Crystal & Space group & Theory & Result \\
\hline
Co$_3$FeSc$_2$ & P6$_3$/mmc & DFT-r2SCAN & shortest Co–Co bond length 2.43 Å; minimum Fe–Co interatomic distance 2.46 Å; minimum Sc–Co interatomic distance 2.83 Å \\
Ga$_2$ZnCuSr & I$\bar{4}$m2 & DFT-r2SCAN & minimum Cu–Ga interatomic distance 2.52 Å; minimum Zn–Ga interatomic distance 2.52 Å; minimum Sr–Ga interatomic distance 3.34 Å \\
AgMg$_3$Ca & Cmmm & DFT-r2SCAN & minimum Mg–Ag interatomic distance 2.72 Å; minimum Ca–Ag interatomic distance 3.15 Å \\
MgCr2S4 & P-3m1 & r2SCAN+rVV10 & minimum Cr–S interatomic distance 2.35 Å; minimum Mg–S interatomic distance 2.55 Å \\
Ta & P6$_3$/mmc & DFT-r2SCAN & shortest Ta–Ta bond length 2.66 Å \\
Sm4Mg3Co2 & P2/m & DFT-r2SCAN & shortest Co–Co bond length 2.34 Å; minimum Sm–Co interatomic distance 2.77 Å; minimum Mg–Co interatomic distance 3.10 Å; shortest Mg–Mg bond length 3.14 Å \\
GaPd$_3$Ba$_3$ & C2/m & DFT-r2SCAN & minimum Pd–Ga interatomic distance 2.51 Å; shortest Pd–Pd bond length 2.85 Å; minimum Ba–Pd interatomic distance 3.10 Å \\
Tb$_3$Sm$_5$N$_8$ & R$\bar{3}$m & DFT-r2SCAN & minimum Tb–N interatomic distance 2.49 Å; minimum Sm–N interatomic distance 2.50 Å \\